Computed values

## Hf4SnS9Se (space group P3m1)
SevenNet-l3i5+D3(BJ) (machine-learned potential) results
bulk modulus B0: 44 GPa

## hexagonal Ti3Co2Cu3 (space group P-62m)
EAM (force field) results
volume: 14.4 Å3/atom

## Au2InSb (space group P-1)
PBEsol results
formation enthalpy: -0.13 eV per atom

## MnBAsO (space group Pmc21), at 12 GPa
HSE06 results
largest on-site spin moment: 3.933 μB

## monoclinic CoNi3Au2Sn8 (space group Pm)
PBEsol results
volume: 19.3 Å3/atom

## tetragonal CrAu8 (space group I4/mmm)
r2SCAN results
N(E) within ~0.2 eV of EF: 0.297 states/eV per atom
spin polarization P close to the Fermi level: -9.04 %
largest on-site spin moment: 3.909 μB

## cubic PuCo2 (space group Fd-3m)
WC results
remark: doubtful
magnetization M: 1.11 Bohr magnetons per atom

## ZnTiGeO5 (space group C2/c)
HSE06 results
formation enthalpy: -2.24 eV per atom

## orthorhombic Fe2Mn (space group Immm)
PBEsol results
remark: not the ground state; doubtful
volume: 10.3 Å3/atom

## triclinic C5H3ClN2O2 (space group P1)
CAM-B3LYP results
theoretical min. direct gap: 6.853 eV

## orthorhombic Ni2PtAl3 (space group Cmmm), on the lattice of Ru2PtAl3
r2SCAN results
N(E) within ~0.2 eV of EF: 0.403 states/eV per atom

## Bi10Te3 (space group R-3m)
r2SCAN+D3(BJ) results
lattice parameter a: 4.484 Å
c: 78.77 Å
D_calc: 8.981 g cm⁻³
mean nearest-neighbor separation: 3.080 Å